amorphous SiO2 surface bearing 4.1 OH groups per nm², inhibitor layer of pyrrole (bound by pyrrole + OH* → C4H4N* + H2O), 1.45 nm² cell by r2SCAN+rVV10 (remark: this method missed its lab check on layers' densities and losses; one patch of a glass that a learned potential made; the full layer is unfavourable at 200 °C and 100 Pa; the slab has a lower form; this layer may not form) => saturation coverage (until sites run out or further molecules gain over 0.6 eV less than the first) 2.8 molecules per nm²